Calculated properties

Zr₂Ni₃In₅ [Cmc2₁]
functional: DFT (r2SCAN)
⟨q_Bader⟩(Zr): 1.45 e
⟨q_Bader⟩(Ni): -0.85 e
⟨q_Bader⟩(In): -0.07 e

ErHg₃ [P6₃/mmc]
functional: DFT (r2SCAN)
⟨q_Bader⟩(Er): 1.67 e
⟨q_Bader⟩(Hg): -0.56 e

YIn₂Sn₂ [Cmcm]
functional: DFT (r2SCAN)
⟨q_Bader⟩(Y): 1.53 e
⟨q_Bader⟩(In): -0.07 e
⟨q_Bader⟩(Sn): -0.69 e

DyAgGe [P6̄2m]
functional: DFT (r2SCAN)
⟨q_Bader⟩(Dy): 1.57 e
⟨q_Bader⟩(Ag): -0.44 e
⟨q_Bader⟩(Ge): -1.13 e

Pd2Te3 [R-3c]
functional: r²SCAN+rVV10
⟨q_Bader⟩(Pd): -0.14 e
⟨q_Bader⟩(Te): 0.09 e

Na₂BeSiO₄ [P2₁/c]
functional: DFT (r2SCAN)
⟨q_Bader⟩(Na): 0.88 e
⟨q_Bader⟩(Be): 1.76 e
⟨q_Bader⟩(Si): 3.31 e
⟨q_Bader⟩(O): -1.71 e

C15H15F3N4O2 [P-1]
functional: r²SCAN+rVV10
⟨q_Bader⟩(C): 0.42 e
⟨q_Bader⟩(H): 0.18 e
⟨q_Bader⟩(O): -1.27 e
⟨q_Bader⟩(N): -1.10 e
⟨q_Bader⟩(F): -0.68 e

Ca₅Ga₆ [Cmmm]
functional: DFT (r2SCAN)
⟨q_Bader⟩(Ca): 1.36 e
⟨q_Bader⟩(Ga): -1.13 e

Zr₂CuAs [Amm2]
functional: DFT (r2SCAN)
⟨q_Bader⟩(Zr): 1.37 e
⟨q_Bader⟩(Cu): -1.14 e
⟨q_Bader⟩(As): -1.59 e

TiNbMnRh [P4mm]
functional: DFT (r2SCAN)
⟨q_Bader⟩(Ti): 1.20 e
⟨q_Bader⟩(Nb): 0.66 e
⟨q_Bader⟩(Mn): -0.56 e
⟨q_Bader⟩(Rh): -1.30 e

CuC₄N₂H₄Cl₂ [C2/m]
functional: r²SCAN+rVV10
⟨q_Bader⟩(Cu): 1.06 e
⟨q_Bader⟩(C): 0.55 e
⟨q_Bader⟩(N): -1.30 e
⟨q_Bader⟩(H): 0.15 e
⟨q_Bader⟩(Cl): -0.64 e

Ni₂PdSi [Cmcm]
functional: DFT (r2SCAN)
⟨q_Bader⟩(Ni): -0.16 e
⟨q_Bader⟩(Pd): -0.37 e
⟨q_Bader⟩(Si): 0.69 e

LaAg₂Al₄Si [P4/nmm]
functional: DFT (r2SCAN)
⟨q_Bader⟩(La): 1.47 e
⟨q_Bader⟩(Ag): -2.39 e
⟨q_Bader⟩(Al): 1.34 e
⟨q_Bader⟩(Si): -2.06 e

Tl₃LaSb₂Se₆ [C2/m]
functional: r²SCAN+rVV10
⟨q_Bader⟩(Tl): 0.54 e
⟨q_Bader⟩(La): 1.81 e
⟨q_Bader⟩(Sb): 1.04 e
⟨q_Bader⟩(Se): -0.92 e

IrPd₂Ga₈ [C2/m]
functional: DFT (r2SCAN)
⟨q_Bader⟩(Ir): -1.31 e
⟨q_Bader⟩(Pd): -0.65 e
⟨q_Bader⟩(Ga): 0.33 e

Mg4Pd2In5 [P2/m]
functional: DFT (r2SCAN)
⟨q_Bader⟩(Mg): 1.55 e
⟨q_Bader⟩(Pd): -1.73 e
⟨q_Bader⟩(In): -0.55 e